Computed values

compound & case & method & remark & result \\
\hline
gaseous BEt2Cl & name: chlorodiethylborane & B2GP-PLYP-D3(BJ)//ωB97X-D3(BJ) & not checked against measurements; the ion is at best metastable & EA (adiabatic) -0.38 eV; anion vertical detachment energy 0.49 eV \\
gaseous AlMe2(O2CH) & name: (formato)dimethylaluminium & r2SCAN-D4//ωB97X-D3(BJ) & not checked against measurements; the ion is at best metastable & EA (adiabatic) -0.03 eV; anion vertical detachment energy 1.35 eV \\
gaseous TiCl3(NMe3) & name: trichloro(trimethylamine)titanium & ωB97M-V//ωB97X-D3(BJ) & not checked against measurements & EA (adiabatic) 1.54 eV \\
gaseous GaCl2(py) & name: dichloro(pyridine)gallium & ωB97M-V//ωB97X-D3(BJ) & not checked against measurements & adiabatic electron affinity (anion is a weakly bound complex of fragments) 2.46 eV \\
gaseous Si(CH2tBu)(OMe)2 & name: dimethoxo(neopentyl)silicon & ωB97M-V//ωB97X-D3(BJ) & not checked against measurements & EA (adiabatic) 1.35 eV \\
gaseous MgMe2 & name: dimethylmagnesium & PBE0-D3(BJ)//ωB97X-D3(BJ) & not checked against measurements; the ion is at best metastable & EA (adiabatic) 0.15 eV; anion vertical detachment energy 0.51 eV \\
gaseous SnMe3(Me-amd) & name: (N,N'-dimethylacetamidinato)trimethyltin & B2GP-PLYP-D3(BJ)//ωB97X-D3(BJ) & not checked against measurements; the ion is at best metastable & AEA with rearrangement upon electron attachment -0.44 eV; vertical detachment energy of the rearranged anion 1.44 eV \\
gaseous GaMe2(iPr) & name: isopropyldimethylgallium & r2SCAN-D4//ωB97X-D3(BJ) & not checked against measurements; the ion is at best metastable & EA (adiabatic) 0.10 eV; anion vertical detachment energy 0.82 eV \\